Computed values

## tetragonal ErNi₂P₂ (I4/mmm, no. 139), Zn replacing Ni, 25% Zn doping
DFT-PBEsol results
a-axis lattice constant: 3.835 Å
c lattice constant: 9.548 Å
⟨d<sub>NN</sub>⟩ (dopant site, 4-fold coordination): 2.349 Å
per-atom volume change ΔV/V<sub>0</sub>: 4.011 %

## Sc2PdCu (P4/mmm), (110) surface, 6.9 Å film
DFT-r2SCAN results
surface energy γ: 1.4 J/m2

## SrCaMgP2 (Cmc21)
DFT-PBEsol results
remark: without LO-TO splitting
highest phonon wavenumber at q = 0 (without LO–TO splitting): 349 cm^-1

## orthorhombic LaCuHf<sub>2</sub>N<sub>4</sub> (Cmcm), As<sub>N</sub> center (next to 4 Hf), 1 out of 16
r²SCAN+SOC results
remark: doubtful: it includes the strain energy of another functional's geometry
substitution energy: 2.7 eV

## trigonal SrCaAu<sub>2</sub>Sn<sub>2</sub> (P-3m1), Eu<sub>Sr</sub> center, 1 out of 6
vdW-DF2 results
remark: doubtful: it includes the strain energy of another functional's geometry
substitution energy: 0.2 eV

## orthorhombic Sc<sub>4</sub>CP<sub>2</sub> (100) (Pbam), 12.9 Å slab
HSEsol results
remark: doubtful: it includes the strain energy of another functional's geometry
surface energy γ: 1.8 J/m2

## tetragonal Ag<sub>5</sub>InSn (P4/mmm)
TM results
average DOS within approximately ±0.4 eV of the Fermi level: 0.377 states/eV per atom

## monoclinic TiVSn<sub>2</sub>S<sub>8</sub> (P2/m)
rVV10 results
calculated VBM–CBM gap: 0.0 eV

## fluorite-type cobalt disilicide, Fe<sub>Si</sub> center, 1 out of 32
optB86b-vdW results
average DOS within approximately ±0.4 eV of the Fermi level: 0.393 states/eV per atom
spin polarization P close to the Fermi level: 2.56 %
total spin moment m<sub>s</sub> of the cell: 2.202 Bohr magnetons
largest on-site spin moment: 1.954 Bohr magnetons

## rhombohedral VSb<sub>3</sub>Se<sub>8</sub> (R-3m), 2D form, 2 layers thick
v2-sregTM results
net magnetization: 0.1 Bohr magnetons per atom

## tetragonal yttrium fluoroselenide (P4/nmm)
DFT-r2SCAN results
electron effective mass m*: 0.40 m_e

## tetragonal IrCuZnGa (100) (I-4m2), 9.5 Å slab
TM results
work function φ: 4.5 eV

## rhombohedral Y<sub>2</sub>TeS (11-20) (R3m), 7.9 Å slab
DFT-PBEsol results
work function φ: 3.2 eV

## hexagonal Sc<sub>2</sub>AuAl<sub>3</sub> (10-10) (P6<sub>3</sub>/mmc), 13.9 Å slab
DFT-r2SCAN results
surface energy γ: 1.4 J/m2

## monoclinic ScSbSe<sub>3</sub> (Cm)
rVV10 results
mean atomic volume: 26 Å3/atom

## InGaTe (P3m1), (11-20) surface, 8.3 Å film
DFT-PBEsol results
average DOS within approximately ±0.2 eV of the Fermi level: 0.291 states/eV per atom